Computed values

compound & space group & system & theory & result \\
\hline
monoclinic C$_{24}$H$_{28}$N$_{2}$O$_{4}$ & C2/c & at 1 GPa & r2SCAN+D3(BJ) & longest distance from H to its first shell of neighbours 1.091 Å; change in volume -6.782 % \\
cubic Ag1 Cl6 K2 Rh1 & Fm$\bar{3}$m & - & PET-OMAD-S (machine-learned potential) & bulk modulus 39 GPa \\